First-principles data

According to DFT (r2SCAN), carbon trapped by the titanium vacancy in TiSi<sub>2</sub> (Fddd) (carbon with 4 Si in its first coordination shell) has a C vibrational energy ħω (lowest of three modes, frozen host lattice) of 45 meV, a C vibrational energy ħω (middle of three modes, frozen host lattice) of 70 meV and a highest vibrational mode energy ħω of C (host atoms fixed) of 72 meV. According to DFT (r2SCAN), carbon trapped by the aluminum vacancy in AuAl<sub>2</sub> (Fm-3m) (C environment: 4 Al + 1 Au, off-lattice host Au) has a C vibrational energy ħω (lowest of three modes, frozen host lattice) of 43 meV, a C vibrational energy ħω (middle of three modes, frozen host lattice) of 60 meV and a highest vibrational mode energy ħω of C (host atoms fixed) of 60 meV.